Formula, Symmetry, System, Functional, Remark, Result
monoclinic PbS3SeSn3, "Cm, monoclinic", -, r2SCAN+rVV10, -, CBM effective mass 0.20 mₑ
trigonal As3Ga4In2Sb3, "P31m, trigonal", "substitutional Si impurity at the As site (Si_As), substituted fraction x = 1/9", GGA-PBEsol, -, calculated ε(lowest unoccupied) − ε(highest occupied) 0.000 eV
tetragonal CrRhTi2, "P4/mmm, tetragonal", "(110)-oriented surface, 10.6 Å thick", GGA-PBEsol, -, surface formation energy 2.6 J m⁻²
PbPoMnO6, P312, "neutral Pb interstitial, 27-atom cell", sX-LDA, -, calculated ε(lowest unoccupied) − ε(highest occupied) 0.204 eV; net spin magnetization integrated over the cell 7 μB; highest spin magnetic moment among all atomic sites 3.751 μB
Cr3C2, Cmcm, "Mn substituting for Cr (site 1 of 2), 1 in 18", r²SCAN, -, substitution energy E_sub 0.3 eV
orthorhombic MgSc5SnZr, "Amm2, orthorhombic", -, r²SCAN, -, "N(E) within ~0.4 eV of E_F 1.279 states/eV per atom; Hill-averaged shear modulus G_H 37.37 GPa; polycrystalline Young's modulus (Hill) 94.09 GPa; E_mix (ref. MgZr6Sn and MgSc6Sn, both P-6m2) 14.48 meV atom⁻¹; VRH Poisson's ratio 0.259; v_L (polycrystal) 5.288 km/s"
cubic Cs2F6NaTl, "Fm-3m, cubic", -, DFT-LDA, -, calculated widest DOS gap near the Fermi level E_F 3.648 eV; calculated ε(lowest unoccupied) − ε(highest occupied) 3.648 eV
monoclinic STe2Zn3, "Cc, monoclinic", -, PET-MAD-S 1.6 (machine-learned potential), -, Hill-averaged shear modulus G_H 26.94 GPa; polycrystalline Young's modulus (Hill) 69.30 GPa; highest zone-center phonon frequency of the computed cell 290.1 cm^-1; VRH Poisson's ratio 0.286; v_L (polycrystal) 4.115 km/s; transverse elastic wave velocity in the polycrystal 2.253 km/s
orthorhombic CuHgIS, "Pna2_1, orthorhombic", "neutral Cu-on-S antisite defect (Cu_S), supercell of 32 atoms", r2SCAN+D4, -, net spin magnetization integrated over the cell 1 μB; highest spin magnetic moment among all atomic sites 0.095 μB
tetragonal AlNTi, "I-4m2, tetragonal", "substitutional Cr impurity at the Ti site (Cr_Ti), substituted fraction x = 1/10", HISS, doubtful: the cell isn't fully relaxed, N(E) within ~0.4 eV of E_F 0.084 states/eV per atom; spin polarisation of the electronic states near the Fermi level -42.80 %; net spin magnetization integrated over the cell 1.976 μB; highest spin magnetic moment among all atomic sites 2.981 μB
trigonal Br6HgRbSc, "P312, trigonal", -, HSE, -, calculated lowest direct bandgap 3.190 eV
hexagonal magnesium diboride, -, "substitutional Ru impurity at the Mg site (Ru_Mg), substituted fraction x = 1/18", HSE, doubtful: it includes the strain energy of another functional's geometry, substitution energy E_sub -1.1 eV